With r2SCAN+rVV10, we obtain for Li2CeBr4Cl2 in C2/m a crystallographic density D_x of 3.69 g/cm3, a ΔE vs. competing phases of 42 meV per atom and a cohesion energy of 3.67 eV/atom.

Calculations on Ba3BiN in Pm-3m with GGA-PBEsol yield a crystallographic density D_x of 6.44 g/cm3 and a density of states at the Fermi level of 0.09 per eV per atom.

Calculations on Ca2CuZn in Pmma with r2SCAN+rVV10 yield a crystallographic density D_x of 3.55 g/cm3, a ΔE vs. competing phases of 7 meV per atom, a cohesion energy of 2.72 eV/atom and a density of states at the Fermi level of 0.62 per eV per atom.

With vdW-DF-cx, we obtain for Tl₄(OH)Cl₃ in R3m, No. 160 a crystallographic density D_x of 6.25 g/cm3.